Compound & Space group & System & Functional & Largest single-site spin moment (m_max) [μ_B] \\
\hline
tetragonal VZrSr2O6 & P4/mmm & (001) plane strained biaxially by +4.5% & hybrid DFT (HSE06) & 0.839 \\